Calculated properties

tetragonal Sr2PtPd3Ga4 (space group P-4m2), neutral vacant gallium site (site 3 of 3), supercell size: 30 atoms by OFR2 -> near-Fermi-level density of states (DOS, window half-width ≈ 0.4 eV) 0.462 states/eV per atom
hexagonal Ti2CuAl3 (space group P63/mmc) by PET-OMat-S (machine-learned potential) -> elastic stiffness c44 79.49 GPa, Poisson's ratio (Voigt–Reuss–Hill average) 0.202, longitudinal sound speed in the polycrystalline material 7.347 km/s, polycrystalline shear wave velocity 4.492 km/s, θD from the mean sound velocity 594.1 K
tetragonal barium molybdate, (001) surface plane, film thickness 9.5 Å by hybrid DFT (HSE06) -> average distance from each atom to its closest neighbor 1.920 Å, film thickness t from the outermost nuclear positions 8.198 Å, shortest nearest-neighbor distance 1.740 Å
orthorhombic ordered Ga0.2Al0.8P0.4As0.6 (space group Imm2), (100) surface plane, film thickness 7.9 Å by DFT-PBEsol -> surface energy 0.83 J/m2
orthorhombic TaV2Si6 (space group C222), (001) surface plane, film thickness 19.2 Å by OFR2 (remark: doubtful: it includes the strain energy of another functional's geometry) -> surface energy 2.28 J/m2
Ti3WIr2, (110) thin film, thickness ≈ 9 Å, indexed as {110} in the underlying cubic cell, Ni substituted for the outermost Ir by HSE03 -> theoretical band gap 0.00 eV
tetragonal Mg4ScZn5 (space group P4/mmm), (101) surface plane, film thickness 12.8 Å by HISS -> theoretical band gap 0.00 eV
tetragonal CeIr2Sn2 (space group P4/nmm), (100) surface plane, film thickness 8.8 Å by TASK (remark: doubtful) -> workfunction 3.90 eV
L12 Ni3Fe, rhenium-for-nickel substitution, substituted fraction x = 1/24 by DFT (LDA) (remark: doubtful) -> net μ_spin per cell 34.19 μB
monoclinic La2Zn2In3 (space group P21/m) by DFT (r2SCAN) -> cell parameter a 4.734 Å, lattice parameter b 7.430 Å, unit cell dimension c 10.47 Å
monoclinic Sc3Cu2Al7 (space group C2/m), neutral vacant scandium site (16-fold site), 36-site supercell, all Δμ = 0 relative to the elemental phases by hybrid DFT (HSE06) (remark: doubtful: it includes the strain energy of another functional's geometry) -> defect formation energy 3.04 eV
IrIn2O6 (space group Pnnm), (001) surface, 8.7 Å film by TASK -> workfunction 4.72 eV
Cd3Zn2Te5 (space group Cm) by DFT-PBEsol -> lowest Γ-point phonon frequency excluding acoustic modes (imaginary reported as negative) 33.44 cm-1
MoPt3Ni3 (space group P63/m) by vdW-DF2 -> near-Fermi-level density of states (DOS, window half-width ≈ 0.4 eV) 0.986 states/eV per atom
tetragonal TaMoN (space group P4/nmm), (101) surface plane, film thickness 5.7 Å by optB88-vdW -> workfunction 4.30 eV
CsRbAg6S4 (space group C2/m) by mBEEF -> effective mass of electrons 0.53 mₑ
orthorhombic K2VCl3F (space group Immm), (010) surface plane, film thickness 12.2 Å by DFT (r2SCAN) (remark: not the ground state) -> largest atomic spin magnetic moment 2.398 μB
orthorhombic Sr2Pt4Ga3Si (space group C222), germanium-for-gallium substitution (4-fold site), substituted fraction x = 1/9 by DFT (LDA) -> near-Fermi-level density of states (DOS, window half-width ≈ 0.4 eV) 0.444 states/eV per atom
cubic Sc3SiC (space group Pm-3m) by r2SCAN+rVV10 -> near-Fermi-level density of states (DOS, window half-width ≈ 0.4 eV) 0.420 states/eV per atom
hexagonal close-packed rubidium, neutral single vacancy, 36-site supercell, all Δμ = 0 relative to the elemental phases by DFT (r2SCAN) -> defect formation energy 0.34 eV [observed: Rb (Im-3m): vacancy formation energy 0.27 eV]
SrCu2Se2 (space group P-3m1), (11-20) surface, 8.2 Å film by WC -> electron affinity (EA) 2.95 eV
tetragonal BeNaAgSiSe4 (space group I-4) by DFT (r2SCAN) -> theoretical band gap 1.99 eV
ZrNi2Si2 (space group I4/mmm), Ir substituting for Si, 1 in 10 by OFR2 (remark: doubtful: it includes the strain energy of another functional's geometry) -> ΔE_sub 1.76 eV
VOF (space group P41212), (001) surface, 7.6 Å film by DFT (r2SCAN) -> largest atomic spin magnetic moment 1.737 μB
delta-tungsten carbide, silicon-for-carbon substitution, 5.56% Si substitution by DFT (r2SCAN) -> cell parameter a 2.936 Å, unit cell dimension c 2.863 Å, average distance from the dopant site to its 6 nearest neighbors 2.328 Å, relative change in volume per atom 2.643 %
monoclinic ScPdIn2 (space group C2/m), tin-for-indium substitution (12-fold site), substituted fraction x = 1/16 by SOGGA (remark: doubtful: it includes the strain energy of another functional's geometry) -> ΔE_sub -0.21 eV
alpha-zirconium nitride chloride (space group Pmmn), isolated sheet, 2 ML by TM -> electron affinity (EA) 4.57 eV
Fe5Ga (space group C2/m), (010) surface, 8.0 Å film by DFT (r2SCAN) -> surface energy 2.22 J/m2
In8Te3Se3S2 (space group Pm) by SCAN0 -> theoretical largest Eg near the Fermi energy 1.835 eV, theoretical E_gap (HOMO-LUMO) 1.835 eV
Y2CuS (space group P21/m) by DFT-PBEsol -> volume per atom 20.8 Å^3/atom
cubic RuPdP (space group F-43m), (110) surface plane, film thickness 5.9 Å by hybrid DFT (HSE06) -> workfunction 5.04 eV
trigonal Ca2Au3Zn6 (space group P31m), neutral interstitial gold, 33-site supercell, all Δμ = 0 relative to the elemental phases by hybrid DFT (HSE06) (remark: doubtful: it includes the strain energy of another functional's geometry) -> defect formation energy 0.20 eV